MS0 gives tetragonal Co2BaGe2 (space group #139) (remark: doubtful: it includes the strain energy of another functional's geometry) a formation energy of -0.38 eV/atom.